First-principles data

Compound & Space group & Functional & Result \\
\hline
Hf4Nb2Al3C3 & C2/c & r²SCAN & formation energy -0.73 eV/atom \\
Cs2NaGeCl5 & Cmc21 & r2SCAN+rVV10 & band centre from the valence band top (filled shells, Cl 3p) -2.43 eV \\
Y2CoGa3 & Cm & r²SCAN & log moment slope with log volume 1.09; hydrostatic bulk modulus 78.4 GPa \\
C4H4MnN8O2 & P21/c & r2SCAN+rVV10 & elastic constant (C11) 32.6 GPa; elastic constant (C12) 19.2 GPa; elastic constant (C13) 19.5 GPa; elastic constant (C22) 64.7 GPa; elastic constant (C23) 20.0 GPa; elastic constant (C33) 47.3 GPa \\